Computed values

At the DFT-HSE06 level, Th₃GeO₈ (I-42m) shows a calculated minimum direct energy gap of 6.09 eV. According to DFT-HSE06, TiGe2O6 (P42/mnm) has a calculated minimum direct energy gap of 3.27 eV and a calculated electronic band gap Eg with SOC included of 3.27 eV. At the DFT-HSE06 level, Ba3ZnO4 (Pnma) shows a calculated minimum direct energy gap of 4.36 eV, a calculated electronic band gap Eg with SOC included of 4.36 eV, a density of 6.27 g/cc and an energy above the convex hull of competing phases of 96 meV atom⁻¹. When ZnTe0.5S0.5 (alloy) is measured, the band gap is 2.36 eV. According to DFT-HSE06, ordered ZnTe₀.₅S₀.₅ (P3m1) has a calculated minimum direct energy gap of 1.24 eV and a calculated electronic band gap Eg with SOC included of 0.94 eV. Measurements on Zn2SnO4 (spinel, Fd-3m) find a density of 6.393 g/cm³ (X-ray density). According to r2SCANh, inverse spinel zinc orthostannate (Imma) has a calculated minimum direct energy gap of 2.57 eV, a density of 6.47 g/cc and an energy above the convex hull of competing phases of 19 meV atom⁻¹. According to DFT-HSE06, Ni₂Ge₃O₈ (C2/m) has a calculated minimum direct energy gap of 4.24 eV, a density of 5.80 g/cc and an energy above the convex hull of competing phases of 67 meV atom⁻¹. According to DFT-HSE06, CaBiMgTaO₆ (Pc) has a calculated minimum direct energy gap of 4.59 eV, a calculated electronic band gap Eg with SOC included of 3.73 eV, a density of 7.49 g/cc and an energy above the convex hull of competing phases of 23 meV atom⁻¹. At the r2SCANh level, SbAs₃Te₆ (Cm) shows a calculated minimum direct energy gap of 0.82 eV, a calculated electronic band gap Eg with SOC included of 0.59 eV, a density of 5.76 g/cc and an energy above the convex hull of competing phases of 20 meV atom⁻¹.